Computed values

HSE06+D3 run on chalcopyrite CdSiAs2 finished: calculated band gap = 1.7 eV; vs measured: band gap = 1.6 eV (chalcopyrite, 298 K)